First-principles data

Al5GaAs6 in P3m1, no. 156 by PBEsol → computed direct band gap 1.269 eV